First-principles data

ωB97M-V/C-PCM//B3LYP-D4 with no outer waters gives the ligand exchange [Ga(H₂O)₆]³⁺ + Br⁻ → [GaBr(H₂O)₅]²⁺ + H₂O in water (remark: the same calculation in ωB97M-V/SMD missed its lab check) a log10 of the binding constant at 25 °C of 10.8.